{"compound": "K3AuC4N4", "space_group": "R3c", "method": "DFT-PBEsol", "remark": "without LO-TO splitting", "highest zone-center phonon [cm-1]": 2098}
{"compound": "TiNb4", "space_group": "Fmmm", "method": "DFT (LDA)", "density of states within about 0.4 eV of the Fermi level [states/eV per atom]": 1.404}